Calculated properties

We ran PBE0@PBE on Cs4BiTaCl12 (R-3m) (-0.5% biaxial strain in the (0001) plane) and found that its computed electronic band gap is 3.0 eV. We ran PBE0 on LiCuCl2 (P3m1) and found that its computed electronic band gap is 3.4 eV. We ran DFT-LDA on Au5Al (R32) and found that its computed electronic band gap is 0.0 eV. We ran PW91 on a two-dimensional (2D) nanosheet of RuNbS4 and found that its computed electronic band gap is 0.0 eV. We ran GW (G₀W₀@PBEsol) on Pb2Sc2Se5 (P-3m1) and found that its computed electronic band gap is 0.7 eV. We ran GFN1-xTB (tight binding) on Si4C3Ge (Pmm2) (at 8 GPa) and found that its computed electronic band gap is 0.0 eV. We ran DFT (PBEsol) on ScCu2AlO4 (C2/m) ((001) in-plane biaxial strain of +1%) and found that its computed electronic band gap is 2.0 eV. When Rb5PI2 (P4/mmm) (external pressure of 2 GPa) is calculated with PBE+D3(BJ), the computed electronic band gap is 1.0 eV.